{"compound": "Ca2Cu2SiGe", "space_group": "P-6m2", "system": "on the lattice of Ca2Zn2SiGe", "method": "PBEsol", "mean distance to the nearest neighbour [Å]": 2.673, "mean distance from the Cu site to its 3 nearest neighbours [Å]": 2.435}
{"compound": "PbHgSTe", "space_group": "Pmm2", "system": "on the lattice of CdHgSTe", "method": "r²SCAN", "mean distance to the nearest neighbour [Å]": 2.639, "mean distance from the Pb site to its 4 nearest neighbours [Å]": 2.761}
{"compound": "monoclinic ordered In0.5Al0.25Ga0.25P0.75As0.25", "space_group": "Cm", "system": "biaxially strained by +1% in the (010) plane, cell otherwise fixed", "method": "r²SCAN", "mean distance to the nearest neighbour [Å]": 2.457, "shortest distance from Al to its first shell of neighbours [Å]": 2.409, "longest distance from Al to its first shell of neighbours [Å]": 2.477}
{"compound": "tetragonal Ti3Ta", "space_group": "I4/mmm", "system": "lattice fixed to that of TaAl3", "method": "r²SCAN", "mean distance to the nearest neighbour [Å]": 2.712, "mean distance from the Ti site to its 12 nearest neighbours [Å]": 2.813}
{"compound": "Cs3Au3P2", "space_group": "R-3m", "system": "+2.25% uniaxial strain along [11-20], other dimensions held", "method": "HSE06", "mean distance to the nearest neighbour [Å]": 2.874, "shortest distance from Au to its first shell of neighbours [Å]": 2.386, "longest distance from Au to its first shell of neighbours [Å]": 2.389}
{"compound": "orthorhombic Cu2SiS3", "space_group": "Imm2", "system": "biaxially strained by -2.25% in the (010) plane, cell otherwise fixed", "method": "HSE06", "mean distance to the nearest neighbour [Å]": 2.162, "shortest distance from Si to its first shell of neighbours [Å]": 2.073, "longest distance from Si to its first shell of neighbours [Å]": 2.224}
{"compound": "LaMg2Zn2", "space_group": "I4/mmm", "system": "on the lattice of SrMg2Zn2", "method": "r²SCAN", "mean distance to the nearest neighbour [Å]": 2.820, "mean distance from the La site to its 16 nearest neighbours [Å]": 3.573}
{"compound": "cubic PdLu", "space_group": "Pm-3m", "system": "lattice fixed to that of ScPd", "method": "PBEsol", "mean distance to the nearest neighbour [Å]": 2.829, "mean distance from the Lu site to its 8 nearest neighbours [Å]": 2.829}
{"compound": "tetragonal Ge2Sn", "space_group": "P4/nmm", "system": "lattice fixed to that of Ni2Sn", "method": "PBEsol", "mean distance to the nearest neighbour [Å]": 2.436, "mean distance from the Ge site to its first shell of neighbours [Å]": 2.592}
{"compound": "Si", "space_group": "Ia-3", "system": "+1% biaxial strain in the (111) plane, other dimensions held", "method": "r²SCAN", "mean distance to the nearest neighbour [Å]": 2.321, "shortest distance from Si to its first shell of neighbours [Å]": 2.318, "longest distance from Si to its first shell of neighbours [Å]": 2.415}
{"compound": "CsLaSe2O8", "space_group": "P-3m1", "system": "on the lattice of CsLaS2O8", "method": "r²SCAN", "mean distance to the nearest neighbour [Å]": 1.826, "mean distance from the Se site to its 4 nearest neighbours [Å]": 1.636}
{"compound": "VZn2Al", "space_group": "P4/mmm", "system": "on the lattice of NbZn2Al", "method": "r²SCAN", "mean distance to the nearest neighbour [Å]": 2.750, "mean distance from the V site to its 12 nearest neighbours [Å]": 2.770}
{"compound": "trigonal ZrTi2S4Se2", "space_group": "P3m1", "system": "biaxially strained by +1% in the (0001) plane, cell otherwise fixed", "method": "r2SCAN+D3(BJ)", "mean distance to the nearest neighbour [Å]": 2.505, "shortest distance from S to its first shell of neighbours [Å]": 2.432, "longest distance from S to its first shell of neighbours [Å]": 2.529}
{"compound": "tetragonal Au4Sc", "space_group": "I4/m", "system": "+2.4% axial strain along [110] at fixed cross-section", "method": "r²SCAN", "mean distance to the nearest neighbour [Å]": 2.899, "shortest distance from Au to its first shell of neighbours [Å]": 2.891, "longest distance from Au to its first shell of neighbours [Å]": 3.084}
{"compound": "cubic double perovskite WMgBa2O6", "method": "r²SCAN", "remark": "doubtful: two programs disagree under PBEsol", "mean distance to the nearest neighbour [Å]": 2.142, "mean distance from the W site to its 6 nearest neighbours [Å]": 1.938}
{"compound": "NaScBi2O6", "space_group": "R3", "system": "+3% biaxial strain in the (0001) plane, other dimensions held", "method": "r²SCAN", "mean distance to the nearest neighbour [Å]": 2.182, "shortest distance from Bi to its first shell of neighbours [Å]": 2.129, "longest distance from Bi to its first shell of neighbours [Å]": 2.436}